Computed values

DD-PBE0 on HSE06 geometries gives a pair made of the nitrogen self-interstitial and aluminum-site boron in 2H-aluminium nitride (charge +1, spin 1, about Cs symmetry, nucleus: Al with 4 N at 1.87 to 1.90 Å, 4.2 Å from the atom with the most spin, mean of 2 alike) (remark: the ground state is unsure) a quadrupole coupling constant CQ(²⁷Al) of 2.21 MHz and an atomic spin population (Voronoi partitioning) of 0.007 electrons. r2SCAN on HSE06 geometries gives a pair made of a missing aluminum atom and oxygen-site nitrogen in theta-aluminium oxide (C2/m, No. 12) (charge -2, spin 1, on the Al site with 4 O at a mean 1.77 Å and the O site with 3 Al at a mean 1.83 Å, about Cs symmetry, nucleus: Al with 5 O at 1.84 to 2.09 Å and 1 N at 1.93 Å, 1.93 Å from the atom with the most spin, mean of 2 alike) a quadrupole coupling constant CQ(²⁷Al) of -4.25 MHz and an atomic spin population (Voronoi partitioning) of 0.004 electrons.